GGA-PBEsol run on Sr2MgWO6 (strontium magnesium tungstate) in I4/m, tetragonal, (100) slab, film 11.1 angstroms in thickness finished: CBM depth below vacuum = 3.59 eV
r²SCAN run on LuYO3 in C2/m, monoclinic finished: average volume per atom = 13.2 A^3/atom
GGA-PBE run on α-Ta2C in P-3m1 finished: unit-cell parameter a = 3.124 Å, unit cell dimension c = 4.962 Å, density ρ = 14.80 g/cm3, nearest-neighbor distance averaged over all atoms = 2.197 Å, minimum interatomic distance = 2.197 Å [experiment: a = 3.104, c = 4.939 Å (anti-CdI2 type, neutron powder diffraction), density = 15.1 g/cm³ (298 K)]
GGA-PBEsol run on CaZrTa2O8 in C2, Mo substituting for Ta (site 2 of 2), 1 in 4 finished: unit-cell parameter a = 6.826 Å, unit-cell parameter b = 10.70 Å, unit cell dimension c = 5.000 Å, average bond length at the dopant site (4 nearest neighbors) = 1.877 Å, relative change in volume per atom = -0.266 %
GGA-PBEsol run on Pt3SSe5, N atom occupying a S lattice site (NS) in a sheet, substitution level 1/4 (remark: doubtful) finished: ionization potential = 5.53 eV
LDA run on Zn3SiSe in P3m1, trigonal, free-standing 2D crystal, 1-layer slab (remark: doubtful: it includes the strain energy of another functional's geometry) finished: formation enthalpy = 0.10 eV per atom
r²SCAN run on marcasite FeTe2 in Pnnm, (010) surface, 12.5 Å film (remark: doubtful) finished: WF = 4.88 eV
GGA-PBE run on MnSb (manganese antimonide) in P6_3/mmc, hexagonal, (11-20) slab, film 6.0 angstroms in thickness finished: total magnetic moment per atom = 1.73 μB per atom
r²SCAN run on ordered In0.5Ga0.5Te in R-3m, rhombohedral, Cd atom occupying an In lattice site (CdIn), substitution level 1/13 finished: substitutional energy = -0.08 eV
GGA-PBEsol run on ordered Al0.75Ga0.25N in Pm-3m, cubic, neutral missing Ga atom (VGa), 32-atom simulation cell finished: average outward displacement of the defect's nearest neighbors = 0.062 Å, largest displacement magnitude among host-lattice atoms = 0.062 Å
r²SCAN run on GaAl2Sb3 in P3m1, trigonal, Sn atom occupying an Al lattice site (SnAl) (site 1 of 2), substitution level 1/8 finished: unit-cell parameter a = 4.407 Å, unit cell dimension c = 10.74 Å, average bond length at the dopant site (4 nearest neighbors) = 2.852 Å, relative change in volume per atom = 2.634 %
SevenNet-l3i5 (machine-learned potential) run on Al2CTe in R3m finished: average volume per atom = 18.5 A^3/atom
SevenNet-l3i5 (machine-learned potential) run on Cs2Tl2Cl3F3 in R3m, rhombohedral, neutral missing Cl atom (VCl), 30-atom host supercell, chemical potentials taken from the elemental phases finished: E_form = 1.12 eV
GGA-PBE run on Mo5Ge3 in I4/mcm, tetragonal, In atom occupying a Ge lattice site (InGe) (next to 2 Ge and 8 Mo), 16.7% In-doped finished: unit-cell parameter a = 10.00 Å, unit cell dimension c = 5.045 Å, average bond length at the dopant site (10 nearest neighbors) = 2.762 Å, relative change in volume per atom = 3.261 %
GGA-PBEsol run on Ga4SnO8 in C2/m, monoclinic, Cl atom occupying an O lattice site (ClO) (next to 1 Ga and 2 Sn), 12.5% Cl-doped finished: unit-cell parameter a = 12.46 Å, unit-cell parameter b = 3.115 Å, unit cell dimension c = 10.48 Å, average bond length at the dopant site (3 nearest neighbors) = 2.743 Å, relative change in volume per atom = 7.434 %
LDA+SOC run on half-Heusler magnesium silver antimonide, Ge atom occupying a Sb lattice site (GeSb), substitution level 1/8 finished: electronic density of states near the Fermi level (within about 0.4 eV) = 0.170 states/eV per atom
SevenNet-l3i5 (machine-learned potential) run on Co2NiSi6 in Immm, orthorhombic, (100) slab, film 7.5 angstroms in thickness finished: surface energy per unit area = 1.47 J m⁻²
LDA run on AuCuAl4 in Cmme, orthorhombic, Cd atom occupying an Al lattice site (CdAl) (next to 11 Al and 4 Cu), 12.5% Cd-doped finished: electronic density of states near the Fermi level (within about 0.4 eV) = 0.384 states/eV per atom
LDA run on L12 Ni3Fe in Pm-3m, cubic, (111) slab, film 8.0 angstroms in thickness finished: surface energy per unit area = 2.58 J m⁻²
LDA run on Fe2SSe in P21/m, sheet, 1 layer (remark: doubtful: it includes the strain energy of another functional's geometry) finished: formation enthalpy = -0.49 eV per atom
PBE+D3 run on fluorite-type LuH2 in Fm-3m, (111) surface, 14.5 Å film (remark: doubtful: it includes the strain energy of another functional's geometry) finished: surface energy per unit area = 1.24 J m⁻²
r²SCAN run on scandium aluminate perovskite, Hf atom occupying a Sc lattice site (HfSc), 25% Hf-doped finished: maximum local spin moment = 0.315 μB
MACE-MPA-0 (machine-learned potential) run on RuCoGeSi in P2_1, monoclinic, (100) slab, film 4.6 angstroms in thickness finished: surface energy per unit area = 1.75 J m⁻²
GGA-PBE run on PbSnSe2Te, neutral missing Se atom (VSe) (next to 3 Sn) in a sheet, 35-atom simulation cell finished: out-of-plane distance between the outermost atoms = 8.077 Å, average outward displacement of the defect's nearest neighbors = 0.211 Å, largest displacement magnitude among host-lattice atoms = 0.650 Å